Computed values

PBE gives Te incorporated on the I sublattice in K2BrI in P4/mmm, No. 123 (site fraction 1/8) a total spin moment per cell of 1 Bohr magnetons and a maximum local spin moment of 0.356 Bohr magnetons. PBE gives a neutral F interstitial in Si2GeO6 in C2 (36-atom cell) a total spin moment per cell of 1 Bohr magnetons and a maximum local spin moment of 0.421 Bohr magnetons.